Computed values

Formula & Method & Result \\
\hline
tetragonal Bi$_2$O$_2$Te(101)/InSe(0001) [P$\bar{6}$m2] & r2SCAN+rVV10 with HSE06 band edges & valence band offset of Bi$_2$O$_2$Te with respect to InSe 1.04 eV \\
cubic CsCl(100)/tetragonal Pb$_2$ZrTiO$_6$(110) [perovskite (100)] & r2SCAN+rVV10 with HSE06 band edges & valence band offset of CsCl with respect to Pb$_2$ZrTiO$_6$ -2.57 eV \\